Relaxed structures from a DFT study of interstitial H near the interface of Al2O3 on Al0.25Ga0.75N(0001)

They can include metastable forms and reference structures, such as a clean host or a free molecule. Learned potentials proposed many of the starting structures, and made any amorphous part.

A periodic cell (Al71Ga56H5N75O79, net moment 1 μB), relaxed in HSE06:
286
Lattice="11.4785 0 0 -0.4415 11.47 0 -0.3357 -0.4538 23.5157" pbc="T T T"
N 3.485 0.892 0.007
N 5.572 3.193 0.031
N 2.525 4.003 0.12
N 10.946 4.799 0.118
N 7.839 5.501 0.069
N 0.791 10.095 0.057
N 0.352 1.687 0.206
N 8.718 2.403 0.156
N 4.706 6.297 0.205
N 6.918 8.595 0.18
N 3.941 9.334 0.247
N 6.529 0.169 0.31
N 1.73 7.086 0.283
N 10.035 7.849 0.326
N 9.107 10.927 0.329
Al 5.17 1.47 0.708
Ga 2.18 2.183 0.727
Ga 7.343 3.725 0.685
Ga 2.556 10.629 0.744
Ga 10.471 3.01 0.754
Ga 4.314 4.472 0.765
Ga 1.217 5.259 0.806
Ga 9.566 6.005 0.808
Ga 6.534 6.769 0.779
Al 3.481 7.581 0.846
Al 5.662 9.839 0.848
Ga 10.949 11.344 0.808
Al 8.273 0.723 0.883
Ga 0.349 8.358 0.851
Ga 8.661 9.098 0.898
N 5.17 1.43 2.642
N 2.151 2.17 2.704
N 10.508 2.973 2.708
N 7.394 3.734 2.687
N 4.307 4.501 2.726
N 6.517 6.801 2.736
N 3.391 7.567 2.734
N 5.667 9.881 2.729
N 2.523 10.668 2.699
N 8.224 0.686 2.763
N 1.233 5.306 2.76
N 9.606 6.018 2.764
N 0.385 8.31 2.794
N 8.721 9.094 2.815
N 10.935 11.377 2.752
Al 6.474 0.185 3.336
Al 3.45 0.925 3.331
Ga 5.633 3.209 3.313
Ga 2.544 3.978 3.343
Ga 3.861 9.377 3.338
Ga 0.361 1.702 3.353
Ga 8.725 2.478 3.351
Ga 10.943 4.75 3.379
Ga 7.827 5.508 3.356
Ga 4.745 6.292 3.35
Al 1.675 7.049 3.373
Ga 10.062 7.81 3.381
Ga 6.95 8.579 3.401
Ga 0.794 10.119 3.393
Ga 9.15 10.896 3.391
H 4.311 11.206 4.22
N 6.532 0.19 5.259
N 3.386 0.916 5.274
N 0.304 1.729 5.314
N 8.779 2.485 5.313
N 5.64 3.22 5.277
N 2.538 3.986 5.298
N 10.922 4.713 5.341
N 7.807 5.55 5.312
N 4.79 6.318 5.31
N 1.658 7.04 5.274
N 10.031 7.843 5.334
N 3.832 9.379 5.31
N 0.821 10.133 5.342
N 9.171 10.844 5.346
N 6.985 8.567 5.355
Ga 8.298 0.69 5.931
Ga 5.173 1.444 5.912
Al 10.498 2.966 5.945
Ga 7.41 3.74 5.915
Ga 4.315 4.511 5.889
Ga 1.216 5.261 5.949
Ga 9.6 6.032 5.92
Al 6.526 6.81 5.908
Ga 3.422 7.575 5.919
Ga 0.343 8.333 5.935
Al 8.731 9.091 5.93
Ga 5.633 9.869 5.92
Al 2.542 10.635 5.931
Ga 11.387 -0.075 5.961
Ga 2.078 2.211 5.953
N 4.268 4.501 7.832
N 6.531 6.813 7.797
N 8.751 9.105 7.827
N 2.564 10.613 7.829
N -0.058 -0.044 7.92
N 8.286 0.713 7.89
N 5.158 1.453 7.859
N 2.053 2.237 7.93
N 10.496 2.912 7.858
N 7.435 3.707 7.87
N 1.249 5.233 7.926
N 9.616 6.018 7.863
N 3.43 7.626 7.872
N 0.346 8.322 7.885
N 5.584 9.882 7.865
Ga 5.625 3.244 8.442
Ga 4.757 6.303 8.415
Ga 6.961 8.623 8.439
Ga 6.501 0.199 8.502
Ga 3.392 0.929 8.51
Al 0.326 1.696 8.545
Al 8.747 2.458 8.461
Al 2.57 3.979 8.481
Ga 10.905 4.725 8.504
Ga 7.839 5.53 8.466
Ga 1.676 7.059 8.508
Ga 10.056 7.799 8.503
Al 3.855 9.383 8.469
Ga 0.806 10.101 8.537
Ga 9.195 10.891 8.501
N 8.775 2.479 10.343
N 4.769 6.285 10.335
N 5.602 3.278 10.377
N 2.651 3.988 10.392
N 7.81 5.544 10.415
N 6.938 8.705 10.373
N 3.853 9.421 10.366
N 9.215 10.89 10.448
N 6.461 0.213 10.464
N 3.366 0.899 10.48
N 0.301 1.689 10.496
N 10.874 4.706 10.475
N 1.693 7.035 10.481
N 10.061 7.766 10.451
N 0.85 10.05 10.502
Ga 7.403 3.724 10.918
Ga 1.232 5.207 10.891
Ga 5.122 1.52 11.026
Al 10.456 2.94 11.042
Al 4.383 4.568 10.988
Ga 6.504 6.873 10.959
Ga 3.495 7.604 10.97
Ga 8.748 9.113 11
Al 5.594 9.915 10.987
Ga 8.282 0.696 11.055
Ga 2.083 2.237 11.066
Ga 0.339 8.261 11.145
Al 2.553 10.607 11.11
Ga -0.059 -0.178 11.184
Ga 9.537 6.017 11.17
H 8.322 0.725 12.595
O 7.334 3.372 12.749
O 1.154 4.995 12.72
O 6.606 7.355 12.723
O 5.333 9.913 12.727
O 4.738 2.027 12.845
O 4.736 4.766 12.753
O 3.882 7.486 12.771
O 9.075 8.964 12.821
O 10.404 2.983 12.868
O 2.592 10.792 12.906
O 1.877 2.434 12.989
O 9.006 6.117 13.005
O 0.238 7.878 13.047
O -0.239 10.732 12.989
Al 5.691 3.387 13.628
Al 8.164 7.652 13.557
Al 8.755 2.853 13.748
Al 0.511 3.567 13.666
Al 5.328 8.3 13.692
Al 3.997 6.047 13.796
Al 0.837 6.376 13.785
Al 4.166 10.74 13.833
Al 10.58 9.198 13.945
Al 3.326 2.164 13.983
Al 1.141 11.156 14.189
O 8.695 1.283 14.622
O -0.366 5.359 14.596
O 2.413 6.174 14.646
O 5.549 0.404 14.815
O 4.155 3.527 14.847
Al 9.333 5.709 14.794
O 6.973 8.567 14.752
O 5.11 6.785 14.911
O 4.249 9.31 14.865
O 3.106 0.688 14.991
O 9.025 3.959 15.048
O 9.596 7.605 14.987
O 0.445 0.802 15.066
O 6.698 2.913 15.082
O 0.749 9.65 15.122
O 9.484 10.199 15.113
Al 10.172 0.451 15.259
Al 7.05 1.087 15.433
O 0.843 3.355 15.399
O 7.524 5.856 15.532
Al 8.015 9.545 15.837
Al 6.515 7.244 16.005
Al 7.504 4.142 16.181
Al -0.118 4.745 16.327
Al 4.52 0.755 16.354
Al 2.36 6.35 16.417
O 7.278 11.013 16.403
Al 0.552 1.934 16.557
Al 4.355 3.859 16.589
Al 4.031 9.031 16.554
O 2.516 8.102 16.727
O 10.313 1.29 16.778
O 9.749 5.694 16.816
Al 0.989 9.109 16.77
O 0.744 6.144 16.864
Al 9.645 7.473 16.908
O 6.157 1.335 17.033
O 7.989 8.177 16.977
O 3.821 2.265 17.137
O 5.933 4.417 17.231
O 5.311 7.949 17.22
O 3.271 5.114 17.286
O 10.806 8.778 17.3
O 3.953 10.662 17.296
O -0.204 3.416 17.552
O 8.493 3.707 17.665
Al 7.168 0.286 17.926
O 1.509 1.331 17.998
Al 9.613 2.389 17.951
O 1.561 9.806 18.358
O 8.489 1.107 18.646
Al 9.08 5.247 18.557
Al 3.264 2.239 18.815
O 9.723 7.115 18.859
Al 5.062 7.588 18.942
Al 10.276 9.214 18.973
Al 1.518 -0.082 19.098
Al 5.886 4.551 19.052
O 5.9 10.708 19.084
O 2.102 3.596 19.215
Al 2.923 5.224 19.243
O 8.68 10.021 19.215
Al 4.08 10.572 19.211
O -0.637 10.928 19.181
Al 0.274 3.368 19.336
O 4.644 5.925 19.299
O 3.736 8.735 19.26
O 1.679 6.567 19.356
O 3.394 0.528 19.468
O 10.552 2.067 19.481
O 4.782 3.2 19.53
O 10.64 4.846 19.497
Al 1.938 8.37 19.524
Al 9.842 0.396 19.566
O 7.526 5.121 19.573
Al -0.19 6.576 19.693
Al 7.104 9.607 19.725
O 6.486 8.019 19.807
O 0.111 8.432 19.954
O 1.577 -0.345 21.014
O 6.706 2.01 21.224
O 0.54 3.533 21.218
O 3.039 5.042 21.173
O 3.975 10.532 21.185
O 9.28 0.53 21.291
O 2.039 8.591 21.342
O 3.397 2.206 21.422
Al 5.217 2.863 21.417
O 5.785 4.687 21.419
Al 3.175 0.378 21.541
O 8.927 3.769 21.479
Al 7.582 5.047 21.513
O 10.805 6.29 21.457
O 7.226 9.677 21.495
O 8.009 6.844 21.604
O 4.813 7.561 21.595
O 10.011 9.198 21.621
Al 0.464 9.521 21.624
Al 10.584 4.468 21.715
Al 8.322 2.042 21.775
Al 2.233 3.558 21.75
Al 6.616 7.993 21.752
Al 4.46 5.816 21.853
Al 3.661 8.924 21.897
Al 9.618 7.461 22.015
Al 8.736 10.397 22.025
H 0.011 1.212 22.703
H 6.228 -0.307 22.802
H 1.363 6.656 22.78

A periodic cell (Al71Ga56H5N75O79, net moment 1 μB), relaxed in HSE06:
286
Lattice="11.4785 0 0 -0.4415 11.47 0 -0.3357 -0.4538 23.5157" pbc="T T T"
N 3.49 0.893 0.012
N 5.562 3.188 0.021
N 7.837 5.518 0.045
N 8.721 2.415 0.147
N 2.524 4.007 0.11
N 10.951 4.818 0.085
N 0.796 10.103 0.063
N 0.363 1.682 0.176
N 4.705 6.3 0.195
N 6.914 8.608 0.178
N 3.942 9.341 0.249
N 6.535 0.178 0.321
N 1.731 7.098 0.272
N 10.035 7.858 0.321
N 9.106 10.936 0.331
Ga 7.331 3.746 0.646
Al 5.17 1.469 0.722
Ga 2.182 2.187 0.717
Ga 10.497 3.024 0.698
Ga 4.312 4.475 0.757
Ga 1.22 5.27 0.787
Ga 9.568 6.011 0.791
Ga 6.53 6.78 0.769
Al 3.483 7.585 0.839
Ga 0.35 8.365 0.849
Ga 2.561 10.634 0.757
Ga 10.949 11.35 0.808
Al 8.28 0.736 0.886
Ga 8.658 9.104 0.896
Al 5.66 9.848 0.856
N 10.554 3.002 2.639
N 7.363 3.776 2.626
N 5.169 1.403 2.672
N 2.152 2.177 2.694
N 4.308 4.501 2.718
N 1.247 5.322 2.739
N 9.607 6.024 2.748
N 6.508 6.821 2.723
N 3.395 7.573 2.725
N 5.654 9.904 2.741
N 2.542 10.679 2.72
N 8.241 0.729 2.779
N 0.386 8.321 2.79
N 8.712 9.104 2.812
N 10.934 11.383 2.753
Ga 8.75 2.574 3.218
Al 6.498 0.192 3.346
Al 3.439 0.94 3.335
Ga 0.358 1.712 3.336
Ga 5.635 3.206 3.301
Ga 2.544 3.987 3.333
Ga 7.82 5.533 3.341
Ga 4.745 6.294 3.343
Ga 3.86 9.376 3.341
Ga 10.961 4.77 3.362
Al 1.68 7.06 3.365
Ga 10.061 7.817 3.373
Ga 6.941 8.592 3.404
Ga 0.798 10.129 3.399
Ga 9.148 10.903 3.405
N 8.901 2.968 5.103
N 6.448 0.103 5.245
N 3.4 0.9 5.256
N 0.295 1.73 5.3
N 5.653 3.212 5.266
N 2.547 3.977 5.289
N 10.998 4.777 5.324
N 7.795 5.628 5.295
N 4.783 6.313 5.306
N 1.67 7.055 5.264
N 10.045 7.818 5.325
N 3.801 9.37 5.293
N 0.811 10.139 5.346
H 8.666 1.996 5.444
N 6.968 8.57 5.36
N 9.186 10.739 5.352
Ga 5.181 1.422 5.905
Ga 2.092 2.191 5.934
Al 10.582 3.054 5.926
Ga 7.381 3.842 5.899
Ga 4.318 4.5 5.881
Ga 1.259 5.286 5.948
Ga 9.612 6.021 5.906
Al 6.507 6.829 5.912
Ga 3.416 7.576 5.915
Ga 0.344 8.333 5.932
Al 8.737 9.018 5.938
Ga 5.572 9.82 5.925
Al 2.537 10.633 5.923
Ga 11.363 -0.078 5.967
Ga 8.197 0.383 6.062
N 10.487 2.893 7.829
N 7.433 3.682 7.844
N 4.267 4.48 7.825
N 6.523 6.792 7.801
N 8.747 9.062 7.838
N 2.558 10.596 7.827
N -0.072 -0.065 7.927
N 5.153 1.427 7.859
N 2.046 2.218 7.915
N 1.251 5.218 7.927
N 9.613 5.991 7.854
N 3.423 7.606 7.87
N 0.342 8.304 7.885
N 5.563 9.846 7.876
N 8.255 0.61 7.994
Al 8.735 2.407 8.429
Ga 5.624 3.218 8.432
Ga 4.75 6.283 8.414
Ga 3.382 0.912 8.508
Al 0.318 1.677 8.534
Al 2.568 3.958 8.475
Ga 10.902 4.705 8.5
Ga 7.838 5.507 8.463
Ga 1.672 7.043 8.511
Ga 10.057 7.766 8.509
Ga 6.951 8.599 8.451
Al 3.838 9.359 8.479
Ga 0.802 10.084 8.537
Ga 9.205 10.833 8.546
Ga 6.455 0.154 8.553
N 8.77 2.456 10.32
N 4.762 6.265 10.334
N 5.598 3.255 10.37
N 2.647 3.967 10.387
N 7.806 5.52 10.412
N 6.932 8.683 10.384
N 3.844 9.398 10.376
N 6.437 0.188 10.504
N 3.354 0.881 10.48
N 0.294 1.669 10.489
N 10.871 4.682 10.469
N 1.687 7.016 10.484
N 10.058 7.739 10.457
N 0.846 10.03 10.505
N 9.219 10.857 10.481
Ga 7.401 3.696 10.908
Ga 1.229 5.186 10.886
Ga 8.276 0.676 11.047
Ga 5.106 1.505 11.039
Al 10.447 2.917 11.033
Al 4.379 4.547 10.982
Ga 6.498 6.847 10.963
Ga 3.489 7.58 10.977
Ga 8.742 9.082 11.016
Al 5.584 9.885 11.004
Ga 2.073 2.22 11.063
Ga 0.335 8.242 11.148
Al 2.546 10.59 11.115
Ga -0.059 -0.197 11.194
Ga 9.533 5.991 11.172
H 8.332 0.739 12.587
O 7.329 3.352 12.742
O 4.735 4.75 12.746
O 1.151 4.981 12.716
O 6.602 7.326 12.729
O 5.331 9.88 12.74
O 3.877 7.46 12.777
O 9.07 8.939 12.833
O 4.724 2.02 12.85
O 10.396 2.967 12.86
O 2.592 10.779 12.913
O 1.866 2.42 12.986
O 9.004 6.095 13.007
O -0.238 10.714 12.996
O 0.235 7.863 13.051
Al 5.686 3.376 13.623
Al 8.158 7.626 13.565
Al 8.749 2.834 13.742
Al 0.5 3.555 13.663
Al 5.322 8.27 13.701
Al 3.992 6.018 13.801
Al 0.834 6.36 13.784
Al 4.165 10.713 13.836
Al 3.313 2.16 13.987
Al 10.577 9.181 13.951
Al 1.138 11.146 14.195
O 8.686 1.267 14.623
O -0.368 5.338 14.592
O 2.407 6.158 14.648
O 5.538 0.388 14.812
O 4.143 3.531 14.844
Al 9.332 5.689 14.796
O 6.966 8.545 14.755
O 5.104 6.76 14.918
O 4.242 9.288 14.872
O 3.092 0.688 14.999
O 9.018 3.94 15.045
O 9.598 7.587 14.989
O 0.435 0.789 15.067
O 6.686 2.902 15.079
O 0.748 9.639 15.125
O 9.477 10.184 15.117
Al 10.163 0.436 15.262
Al 7.04 1.073 15.429
O 0.841 3.341 15.396
O 7.523 5.842 15.528
Al 8.007 9.529 15.838
Al 6.511 7.226 16.01
Al 7.498 4.128 16.178
Al -0.117 4.733 16.324
Al 4.51 0.748 16.351
Al 2.355 6.343 16.418
O 7.269 10.998 16.401
Al 0.547 1.923 16.554
Al 4.351 3.856 16.587
Al 4.027 9.021 16.561
O 2.512 8.093 16.733
O 10.307 1.281 16.778
O 9.748 5.679 16.81
Al 0.987 9.102 16.772
O 0.739 6.134 16.863
Al 9.645 7.461 16.907
O 6.151 1.325 17.027
O 7.986 8.161 16.977
O 3.819 2.261 17.135
O 5.929 4.412 17.229
O 5.309 7.939 17.223
O 3.268 5.11 17.288
O 10.804 8.77 17.298
O 3.949 10.655 17.295
O -0.209 3.409 17.55
O 8.487 3.7 17.664
Al 7.163 0.279 17.922
Al 9.607 2.383 17.948
O 1.504 1.33 17.998
O 1.558 9.805 18.358
O 8.483 1.101 18.642
Al 9.078 5.241 18.553
Al 3.264 2.237 18.814
O 9.723 7.101 18.849
Al 5.06 7.587 18.946
Al 10.279 9.219 18.966
Al 1.519 -0.083 19.097
Al 5.883 4.549 19.051
O 5.897 10.706 19.083
O 2.101 3.594 19.209
Al 2.92 5.223 19.239
O 8.68 10.018 19.209
Al 4.079 10.57 19.21
O -0.637 10.929 19.178
Al 0.274 3.358 19.33
O 4.642 5.923 19.3
O 3.732 8.734 19.258
O 1.677 6.566 19.352
O 3.392 0.524 19.463
O 10.546 2.064 19.477
O 4.781 3.197 19.527
O 10.638 4.838 19.502
Al 1.934 8.37 19.523
Al 9.839 0.394 19.561
O 7.522 5.126 19.566
Al -0.191 6.577 19.684
Al 7.105 9.609 19.724
O 6.482 8.023 19.808
O 0.107 8.431 19.949
O 1.577 -0.341 21.015
O 6.702 2.006 21.22
O 0.539 3.527 21.209
O 3.036 5.041 21.167
O 3.974 10.533 21.184
O 9.277 0.532 21.285
O 2.036 8.594 21.341
O 3.391 2.203 21.414
Al 5.212 2.859 21.412
O 5.784 4.685 21.411
O 10.803 6.3 21.445
Al 3.175 0.378 21.544
O 8.921 3.773 21.465
Al 7.581 5.058 21.503
O 7.228 9.683 21.493
O 8.01 6.857 21.594
O 4.81 7.564 21.593
O 10.016 9.21 21.624
Al 0.465 9.526 21.628
Al 2.23 3.557 21.741
Al 10.582 4.476 21.682
Al 8.319 2.045 21.764
Al 4.459 5.817 21.843
Al 6.614 8.001 21.752
Al 3.659 8.927 21.898
Al 9.619 7.471 22.009
Al 8.736 10.404 22.027
H 0.04 1.183 22.674
H 6.235 -0.295 22.813
H 1.364 6.674 22.769

A periodic cell (Al71Ga56H5N75O79, charge -1), relaxed in HSE06:
286
Lattice="11.4785 0 0 -0.4415 11.47 0 -0.3357 -0.4538 23.5157" pbc="T T T"
N 0.777 10.092 0.042
N 2.527 3.996 0.132
N 10.952 4.794 0.133
N 7.845 5.502 0.065
N 0.36 1.685 0.223
N 8.718 2.397 0.165
N 4.706 6.307 0.209
N 6.926 8.588 0.162
N 3.942 9.337 0.235
N 6.526 0.17 0.283
N 1.736 7.086 0.296
N 10.037 7.846 0.326
N 9.098 10.928 0.336
Al 5.176 1.489 0.687
Ga 7.346 3.728 0.69
Ga 2.548 10.629 0.736
Ga 2.195 2.169 0.765
Ga 10.473 3 0.774
Ga 4.316 4.479 0.774
Ga 1.226 5.257 0.827
Ga 9.57 6.004 0.818
Ga 6.538 6.771 0.784
Al 5.67 9.836 0.837
Ga 10.943 11.342 0.82
Al 8.251 0.716 0.908
Al 3.487 7.597 0.873
Ga 0.352 8.357 0.858
Ga 8.66 9.095 0.905
N 5.187 1.507 2.572
N 2.185 2.139 2.733
N 10.512 2.962 2.723
N 7.407 3.743 2.685
N 4.309 4.521 2.729
N 6.525 6.792 2.738
N 5.704 9.843 2.691
N 2.471 10.652 2.658
N 8.18 0.674 2.784
N 1.242 5.3 2.774
N 9.613 6.014 2.771
N 3.398 7.594 2.753
N 0.381 8.299 2.798
N 8.73 9.087 2.82
N 10.914 11.375 2.76
Ga 5.638 3.223 3.3
Al 6.345 0.162 3.379
Al 3.554 0.844 3.375
Ga 0.385 1.691 3.362
Ga 8.714 2.457 3.356
Ga 2.557 3.955 3.352
Ga 10.949 4.742 3.386
Ga 7.832 5.506 3.361
Ga 4.74 6.314 3.355
Al 1.691 7.056 3.379
Ga 10.067 7.808 3.387
Ga 6.956 8.575 3.396
Ga 3.883 9.474 3.371
Ga 0.783 10.118 3.387
Ga 9.121 10.903 3.397
H 4.32 11.216 4
N 6.564 0.199 5.304
N 3.363 0.937 5.324
N 0.3 1.731 5.325
N 8.781 2.488 5.322
N 5.639 3.215 5.275
N 2.537 3.99 5.31
N 10.923 4.714 5.35
N 7.808 5.549 5.319
N 4.793 6.314 5.32
N 1.658 7.04 5.284
N 10.032 7.843 5.343
N 3.827 9.362 5.344
N 0.825 10.133 5.343
N 6.985 8.568 5.359
N 9.177 10.843 5.357
Ga 8.302 0.691 5.941
Ga 5.168 1.423 5.906
Al 10.497 2.966 5.946
Ga 7.406 3.734 5.913
Ga 4.319 4.506 5.887
Ga 1.219 5.263 5.948
Ga 9.6 6.032 5.922
Al 6.526 6.814 5.908
Ga 3.425 7.577 5.923
Ga 0.347 8.337 5.934
Al 8.729 9.093 5.93
Ga 5.624 9.884 5.915
Al 2.553 10.643 5.932
Ga -0.087 -0.076 5.958
Ga 2.078 2.212 5.963
N 4.269 4.5 7.838
N 6.532 6.813 7.803
N 8.752 9.105 7.833
N 2.563 10.613 7.841
N -0.056 -0.044 7.927
N 8.296 0.716 7.909
N 5.159 1.454 7.87
N 10.496 2.915 7.866
N 7.434 3.707 7.875
N 1.248 5.235 7.935
N 9.617 6.019 7.869
N 3.43 7.62 7.887
N 0.347 8.323 7.891
N 5.586 9.881 7.876
N 2.047 2.244 7.951
Ga 5.625 3.242 8.441
Ga 4.757 6.301 8.415
Ga 6.96 8.625 8.437
Ga 6.504 0.2 8.498
Ga 3.391 0.932 8.506
Al 0.325 1.698 8.547
Al 8.748 2.46 8.464
Al 2.57 3.981 8.484
Ga 10.907 4.726 8.503
Ga 7.839 5.529 8.464
Ga 1.676 7.06 8.509
Ga 10.057 7.801 8.502
Al 3.856 9.383 8.467
Ga 0.809 10.102 8.537
Ga 9.198 10.893 8.502
N 4.771 6.284 10.34
N 8.775 2.484 10.35
N 5.602 3.279 10.383
N 2.652 3.991 10.399
N 7.81 5.545 10.418
N 6.94 8.705 10.377
N 3.854 9.421 10.371
N 6.462 0.214 10.47
N 3.366 0.899 10.485
N 0.299 1.689 10.504
N 10.875 4.706 10.48
N 1.692 7.036 10.489
N 10.062 7.766 10.455
N 0.85 10.051 10.508
N 9.216 10.889 10.454
Ga 7.402 3.726 10.918
Ga 1.232 5.208 10.891
Ga 5.122 1.52 11.023
Al 10.456 2.941 11.044
Al 4.383 4.569 10.989
Ga 6.505 6.875 10.957
Ga 3.496 7.604 10.968
Ga 8.748 9.113 10.999
Al 5.594 9.915 10.984
Ga 8.283 0.698 11.052
Ga 2.084 2.238 11.061
Ga 0.339 8.263 11.145
Al 2.554 10.609 11.11
Ga -0.059 -0.177 11.184
Ga 9.537 6.017 11.168
H 8.328 0.735 12.593
O 1.151 4.993 12.723
O 6.606 7.351 12.725
O 5.337 9.91 12.729
O 4.738 2.026 12.849
O 7.331 3.375 12.753
O 4.732 4.765 12.758
O 3.882 7.486 12.773
O 9.074 8.964 12.823
O 10.404 2.981 12.872
O 2.593 10.793 12.912
O 1.877 2.432 12.991
O 9.006 6.117 13.008
O -0.24 10.731 12.992
O 0.236 7.879 13.052
Al 5.688 3.386 13.629
Al 8.164 7.651 13.556
Al 8.753 2.852 13.746
Al 0.512 3.562 13.665
Al 5.328 8.296 13.691
Al 3.994 6.048 13.796
Al 0.832 6.374 13.786
Al 4.169 10.735 13.832
Al 10.579 9.2 13.943
Al 3.326 2.164 13.984
Al 1.14 11.159 14.19
O 8.689 1.283 14.623
O -0.369 5.361 14.599
O 2.41 6.175 14.646
O 5.542 0.403 14.817
Al 9.33 5.708 14.796
O 6.971 8.565 14.752
O 4.153 3.525 14.853
O 5.108 6.783 14.911
O 4.25 9.308 14.866
O 3.097 0.695 14.999
O 9.021 3.958 15.047
O 9.592 7.605 14.989
O 0.438 0.806 15.06
O 6.692 2.912 15.086
O 0.748 9.655 15.125
O 9.481 10.199 15.113
Al 10.167 0.451 15.256
Al 7.044 1.087 15.435
O 0.842 3.356 15.398
O 7.52 5.853 15.534
Al 8.014 9.543 15.837
Al 6.512 7.243 16.006
Al 7.501 4.14 16.184
Al -0.12 4.743 16.327
Al 4.511 0.757 16.359
Al 2.357 6.35 16.417
O 7.274 11.01 16.401
Al 0.549 1.932 16.555
Al 4.355 3.858 16.596
Al 4.028 9.03 16.556
O 2.512 8.102 16.722
O 10.308 1.29 16.774
O 9.746 5.693 16.814
Al 0.985 9.11 16.772
O 0.741 6.144 16.863
Al 9.643 7.473 16.91
O 6.155 1.331 17.034
O 7.985 8.174 16.976
O 3.821 2.266 17.15
O 5.933 4.415 17.237
O 5.309 7.948 17.218
O 3.269 5.116 17.282
O 10.802 8.779 17.299
O 3.949 10.661 17.294
O -0.207 3.413 17.549
O 8.495 3.704 17.662
Al 7.169 0.283 17.927
O 1.496 1.321 17.987
Al 9.614 2.388 17.952
O 1.557 9.805 18.357
O 8.489 1.107 18.643
Al 9.081 5.245 18.556
Al 3.284 2.248 18.839
O 9.722 7.118 18.855
Al 5.059 7.588 18.943
Al 10.27 9.211 18.976
Al 1.514 -0.081 19.094
Al 5.889 4.557 19.065
O 5.897 10.706 19.081
O 2.102 3.597 19.204
Al 2.922 5.224 19.248
O 3.731 8.734 19.246
O 8.672 10.023 19.195
Al 4.076 10.572 19.213
O -0.642 10.924 19.183
Al 0.274 3.372 19.337
O 4.641 5.925 19.289
O 1.679 6.566 19.355
O 3.391 0.528 19.458
O 10.554 2.067 19.48
O 4.787 3.205 19.535
O 10.646 4.851 19.479
Al 1.935 8.37 19.523
Al 9.839 0.396 19.568
O 7.534 5.12 19.571
Al -0.191 6.574 19.694
Al 7.103 9.606 19.721
O 6.489 8.016 19.797
O 0.108 8.427 19.951
O 1.574 -0.345 21.004
O 6.717 2.028 21.212
O 0.544 3.541 21.217
O 3.042 5.038 21.176
O 3.968 10.53 21.17
O 9.276 0.527 21.29
O 2.037 8.594 21.335
O 3.389 2.208 21.403
Al 5.225 2.874 21.437
O 5.79 4.706 21.405
Al 3.168 0.379 21.545
O 8.937 3.77 21.483
Al 7.59 5.049 21.52
O 10.802 6.284 21.455
O 7.224 9.676 21.486
O 8.015 6.844 21.591
O 4.811 7.562 21.579
O 9.998 9.198 21.607
Al 0.459 9.523 21.624
Al 10.59 4.465 21.743
Al 6.619 7.989 21.748
Al 8.325 2.042 21.788
Al 2.234 3.556 21.768
Al 4.459 5.822 21.864
Al 3.658 8.925 21.897
Al 9.618 7.461 22.019
Al 8.728 10.398 22.036
H 0.03 1.212 22.72
H 6.235 -0.31 22.777
H 1.377 6.653 22.793
N 3.149 0.439 23.505
N 5.238 2.762 23.509
